tetragonal CsAgC2 (P42/mmc, no. 131) by PET-OMAD-S (machine-learned potential) => arithmetic mean of the Voigt and Reuss shear moduli 10.03 GPa, Young's modulus (Voigt–Reuss–Hill average) 26.64 GPa, elastic modulus C11 140.2 GPa, elastic modulus C12 5.74 GPa, elastic modulus C13 8.33 GPa, elastic modulus C33 14.52 GPa
tetragonal ordered HfSn0.5Ge0.5O4 (I-4m2, no. 119), +2.25% [110]/[001] shear strain by GLLB-SC => computed minimum vertical band gap 5.893 eV
triclinic C6H12S2 (P-1, no. 2), under an applied pressure of 1 GPa by HSE06+D3 => mean atomic volume 9.3 Å³ per atom
monoclinic Na2Se5 (C2/m, no. 12) by GW (G₀W₀@HSE06) => strong-absorption onset (α = 10 μm⁻¹) 2.220 eV, reflectance at 589 nm 34.72 %, real part of the complex refractive index at 589 nm 3.844, extinction coefficient κ (λ = 589 nm) 0.295, real part of the complex refractive index at 193 nm 1.488, extinction coefficient κ (λ = 193 nm) 1.524
tetragonal LaPd6Sb (P4/mmm, no. 123) by HSE06 => computed band gap 0.00 eV
hexagonal NbTiIr6 (P-6m2, no. 187) by PBEsol => D(E) averaged from about 0.2 eV below to about 0.2 eV above E_F 0.552 states/eV per atom
trigonal CaAg2S2 (P-3m1, no. 164), under an applied pressure of 10 GPa by WC+SOC => computed minimum vertical band gap 0.839 eV
C16H30Si2 (P-1), at 0.5 GPa by TASK => computed minimum vertical band gap 4.302 eV
rhombohedral Mn3Cu3Se8 (R-3m, no. 166), parallel spin alignment by HSE06 => computed band gap 0.00 eV
orthorhombic TiSTe (I212121, no. 24) by MACE-MPA-0 (machine-learned potential) (remark: without LO-TO splitting) => top zone-centre optical mode 367 cm-1
trigonal LaCu3As2 (P-3m1, no. 164) by OFR2 (remark: doubtful: it includes the strain energy of another functional's geometry) => ΔE_f -0.57 eV/atom
hexagonal BaCaNH (P63mc, no. 186) by PBEsol (remark: doubtful: two programs disagree under PBEsol) => ΔE_f -0.53 eV/atom